Na2HgSn (No. 63) (temperature: 300, doping: 20) was studied in scattering in proportion to the density of states in r²SCAN with spin-orbit coupling, where its thermopower at room temperature for electron doping of 10²⁰ cm⁻³ in the DOS scattering model equals -27 μV/K and its Seebeck coefficient at room temperature and a hole concentration of 10²⁰ cm⁻³ (scattering rate proportional to the DOS) equals -23 μV/K.